DFT results

We ran r2SCAN molecular dynamics on a recoiling C atom in SiC (space group P63mc) (4H polytype, on one of the polytype's inequivalent sites, bonded to 4 Si, 192-atom cell at 0 K, kicked about 3° off [000-1], 3° from pointing at a bonded neighbour, on a line that passes 0.1 Å from the Si atom 1.9 Å ahead, one trajectory after a recoil of 97.2 eV) and found that its primary knock-on atom (PKA) kinetic energy E_k at a simulation time of 2.29 fs is 64.96 eV, its primary knock-on atom (PKA) kinetic energy E_k at a simulation time of 3.22 fs is 23.42 eV, its primary knock-on atom (PKA) kinetic energy E_k at a simulation time of 4.92 fs is 6.15 eV, its primary knock-on atom (PKA) kinetic energy E_k at a simulation time of 7.53 fs is 21.47 eV, its primary knock-on atom (PKA) kinetic energy E_k at a simulation time of 10.69 fs is 23.07 eV and its primary knock-on atom (PKA) kinetic energy E_k at a simulation time of 15.9 fs is 18.51 eV.

We ran r2SCAN molecular dynamics on a recoil event initiated on the phosphorus sublattice of indium(III) phosphide (space group No. 216) (PKA bonded to 4 In, 144-atom supercell, T = 0 K, recoil about 3° off [111] and 68° from the direction to a bonded neighbor, impact parameter 2.2 Å with the In atom 4.4 Å ahead, single trajectory at a PKA energy of 9.09 eV) and found that its primary knock-on atom (PKA) kinetic energy E_k at a simulation time of 4.31 fs is 8.70 eV, its primary knock-on atom (PKA) kinetic energy E_k at a simulation time of 5.84 fs is 8.45 eV, its primary knock-on atom (PKA) kinetic energy E_k at a simulation time of 8.96 fs is 7.89 eV, its primary knock-on atom (PKA) kinetic energy E_k at a simulation time of 12.2 fs is 7.37 eV, its primary knock-on atom (PKA) kinetic energy E_k at a simulation time of 17.26 fs is 6.70 eV and its primary knock-on atom (PKA) kinetic energy E_k at a simulation time of 26.29 fs is 5.45 eV.